Computed values

At the DFT-LDA level, WZ gallium arsenide (remark: doubtful: it includes the strain energy of another functional's geometry) shows an energy relative to the zinc blende structure of 12.50 meV/atom.

According to LDA (VWN), rock-salt aluminum nitride (remark: doubtful: it includes the strain energy of another functional's geometry) has an energy relative to the zinc blende structure of 74.85 meV/atom.